First-principles data

orthorhombic RbKNaTiOF₅ (Imm2) by HSE06 => volume 15.2 Å³ per atom
hexagonal Ti₄Mg₃ (P6/mmm) by rMS-RPBEl => volume 19.2 Å³ per atom
Ta5TiC3 (P3m1) by MACE-MPA-0 (machine-learned potential) => volume 13.7 Å³ per atom
tetragonal Mg₂ScSn (P4/mmm), pressurized to 4 GPa by PBEsol => volume 20.0 Å³ per atom
tetragonal Au₂SnCuIn₂ (P-4m2) by HSE06 => volume 22.3 Å³ per atom
KTlInTaSe4 (I222) by r2SCAN+D3(BJ)-ATM => volume 30.6 Å³ per atom
cubic Pd₇In (Fm-3m) by HSE06 => volume 15.4 Å³ per atom
triclinic H₂AlI₅ (P1) by PET-OMat-S+D3(BJ) (machine-learned potential) => volume 33.7 Å³ per atom